DFT results

| crystal | symmetry | system | functional | remark | result |
|---|---|---|---|---|---|
| MgZn3Se4 | P-43m, cubic | zinc-site lithium | r²SCAN, against HSE06's band edges | - | defect's deepest level, from the nearer band edge 0.40 eV; defect's acceptor level, above the valence-band top 0.40 eV |
| matlockite PbClF | - | hydrogen at an interstitial site | r²SCAN+rVV10, against HSE06's band edges | - | defect's deepest level, from the nearer band edge 1.15 eV; defect's donor level, below the conduction-band bottom 1.15 eV; defect's acceptor level, above the valence-band top 3.37 eV; formation energy of interstitial H⁺ at the valence-band top -1.05 eV |
| pyrochlore Sc2Si2O7 | - | aluminum at an interstitial site | r²SCAN, against HSE06's band edges | - | defect's deepest level, from the nearer band edge 1.69 eV |
| ScSeI | Pmmn, orthorhombic | hydrogen at an interstitial site | r²SCAN+rVV10, against HSE06's band edges | - | defect's deepest level, from the nearer band edge 0.94 eV; defect's donor level, below the conduction-band bottom 0.94 eV; defect's acceptor level, above the valence-band top 1.32 eV; formation energy of interstitial H⁺ at the valence-band top 0.70 eV |
| SiSe2 | Ibam, orthorhombic | selenium-site arsenic | r²SCAN+rVV10, against HSE06's band edges | - | defect's deepest level, from the nearer band edge 1.09 eV; defect's donor level, below the conduction-band bottom 2.26 eV; dopant acceptor level above the valence-band top 1.53 eV |
| Cu2ZnSiTe3S | Cm | Sb on Te's site | r²SCAN, against HSE06's band edges | - | defect's deepest level, from the nearer band edge 0.44 eV; defect's acceptor level, above the valence-band top 0.67 eV; defect's classical barrier to capture 0.69 eV; peak energy of the acceptor's emission 0.56 eV |
| Ca3AlAs3 | Pnma, orthorhombic | hydrogen at an interstitial site | r²SCAN+rVV10, against HSE06's band edges | - | defect's deepest level, from the nearer band edge 0.57 eV; defect's donor level, below the conduction-band bottom 0.57 eV; defect's acceptor level, above the valence-band top 0.76 eV; formation energy of interstitial H⁺ at the valence-band top 0.62 eV |
| alpha-PbO2-type MgF2 | - | magnesium self-interstitial | r²SCAN, against HSE06's band edges | - | defect's deepest level, from the nearer band edge 2.45 eV |
| Ti2Sn3O10 | Cmm2, orthorhombic | tin-site magnesium | r²SCAN, against HSE06's band edges | - | defect's deepest level, from the nearer band edge 0.55 eV |
| Bi12GeO20 | I23, cubic | magnesium at an interstitial site | r²SCAN, against HSE06's band edges | - | defect's deepest level, from the nearer band edge 0.57 eV |
| CdZnSi2P4 | I-4, tetragonal | magnesium at an interstitial site | r²SCAN, against HSE06's band edges | - | defect's deepest level, from the nearer band edge 0.14 eV |
| wurtzite InSb | P63mc | Cd on In's site | a hydrogen-like model (on r²SCAN+rVV10's band mass) | a hydrogen-like estimate | defect's deepest level, from the nearer band edge 0.03 eV; Cd's acceptor level above the valence-band top 0.03 eV |
| Ga4SnSb2Te | I-42m, tetragonal | hydrogen at an interstitial site | r²SCAN+rVV10, against HSE06's band edges | - | defect's deepest level, from the nearer band edge 0.37 eV; defect's donor level, below the conduction-band bottom 0.37 eV; defect's acceptor level, above the valence-band top 0.41 eV; formation energy of interstitial H⁺ at the valence-band top 1.30 eV |
| C2F4 | P21/c, monoclinic | hydrogen at an interstitial site | r²SCAN+rVV10, against HSE06's band edges | - | defect's deepest level, from the nearer band edge 2.79 eV; defect's acceptor level, above the valence-band top 3.85 eV; formation energy of interstitial H⁺ at the valence-band top 0.76 eV |
| α-quartz SiO2 | P3221, trigonal | silicon-site boron | r²SCAN, against HSE06's band edges | - | defect's deepest level, from the nearer band edge 2.92 eV; defect's acceptor level, above the valence-band top 2.92 eV; defect's classical barrier to capture 1.80 eV; peak energy of the acceptor's emission 3.32 eV |
| Al2GeTe | I-42d | Mg on Al's site | r²SCAN, against HSE06's band edges | - | defect's deepest level, from the nearer band edge 0.50 eV; Mg's acceptor level above the valence-band top 0.50 eV |
| SnGe7Te8 | R3m, rhombohedral | hydrogen at an interstitial site | r²SCAN+rVV10, against HSE06's band edges | - | defect's deepest level, from the nearer band edge 0.08 eV; defect's acceptor level, above the valence-band top 0.08 eV; formation energy of interstitial H⁺ at the valence-band top 1.82 eV |
| AgMg2GaTe4 | I-42m, tetragonal | hydrogen at an interstitial site | r²SCAN+rVV10, against HSE06's band edges | - | defect's deepest level, from the nearer band edge 1.07 eV; defect's donor level, below the conduction-band bottom 1.07 eV; defect's acceptor level, above the valence-band top 1.11 eV; formation energy of interstitial H⁺ at the valence-band top 0.78 eV |
| NbSeF9 | R3, rhombohedral | selenium-site arsenic | r²SCAN+rVV10, against HSE06's band edges | - | defect's deepest level, from the nearer band edge 3.17 eV; defect's donor level, below the conduction-band bottom 3.17 eV; defect's acceptor level, above the valence-band top 3.88 eV; defect's classical barrier to capture 0.26 eV; peak energy of the acceptor's emission 1.49 eV |
| CO2 | R-3c | interstitial H | r²SCAN+rVV10, against HSE06's band edges | - | defect's deepest level, from the nearer band edge 3.88 eV; defect's donor level, below the conduction-band bottom 4.62 eV; defect's acceptor level, above the valence-band top 5.25 eV; formation energy of interstitial H⁺ at the valence-band top -1.34 eV |
| Mg2HgSe3 | Cc, monoclinic | selenium-site arsenic | r²SCAN+rVV10, against HSE06's band edges | - | defect's deepest level, from the nearer band edge 0.98 eV; defect's acceptor level, above the valence-band top 0.98 eV; defect's classical barrier to capture 0.42 eV; peak energy of the acceptor's emission 0.82 eV |
| IrSb3 | Im-3, cubic | hydrogen at an interstitial site | r²SCAN+rVV10, against HSE06's band edges | - | defect's deepest level, from the nearer band edge 0.27 eV; defect's donor level, below the conduction-band bottom 0.46 eV; defect's acceptor level, above the valence-band top 0.27 eV; formation energy of interstitial H⁺ at the valence-band top 1.28 eV |
| Ag2HgGeTe2Se2 | C2, monoclinic | gallium at an interstitial site | r²SCAN+rVV10, against HSE06's band edges | - | defect's deepest level, from the nearer band edge 0.21 eV |
| pyrite-type PtN2 | - | platinum-site iridium | a hydrogen-like model (on r²SCAN's band mass) | a hydrogen-like estimate | defect's deepest level, from the nearer band edge 0.01 eV; defect's acceptor level, above the valence-band top 0.01 eV |
| LuTa3O9 | P21/m, monoclinic | beryllium at an interstitial site | r²SCAN, against HSE06's band edges | - | defect's deepest level, from the nearer band edge 0.30 eV |
| Mg2SeS | P-4m2, tetragonal | magnesium self-interstitial | r²SCAN, against HSE06's band edges | - | defect's deepest level, from the nearer band edge 0.65 eV |
| gamma-Ca2GeO4 | - | silicon at an interstitial site | r²SCAN, against HSE06's band edges | - | defect's deepest level, from the nearer band edge 2.12 eV |
| AgCuGa2O4 | P-6m2, hexagonal | iron at an interstitial site | r²SCAN, against HSE06's band edges | - | defect's deepest level, from the nearer band edge 0.34 eV |
| MgHg2Te3 | Cc, monoclinic | iron at an interstitial site | r²SCAN+rVV10, against HSE06's band edges | - | defect's deepest level, from the nearer band edge 0.31 eV |
| Nd3S2I5 | Pnma, orthorhombic | hydrogen at an interstitial site | r²SCAN+rVV10, against HSE06's band edges | 4f levels left out | defect's deepest level, from the nearer band edge 0.97 eV; defect's donor level, below the conduction-band bottom 0.97 eV; defect's acceptor level, above the valence-band top 1.73 eV; formation energy of interstitial H⁺ at the valence-band top 0.25 eV |
| 2H-InAs | - | hydrogen at an interstitial site | a hydrogen-like model (on r²SCAN+rVV10's band mass) | a hydrogen-like estimate | defect's deepest level, from the nearer band edge 0.00 eV; defect's donor level, below the conduction-band bottom 0.00 eV |
| Ag2CdSiSe3S | Cm, monoclinic | selenium-site arsenic | r²SCAN+rVV10, against HSE06's band edges | - | defect's deepest level, from the nearer band edge 0.61 eV; defect's donor level, below the conduction-band bottom 1.29 eV; defect's acceptor level, above the valence-band top 0.91 eV; defect's classical barrier to capture 0.74 eV; peak energy of the acceptor's emission 0.73 eV |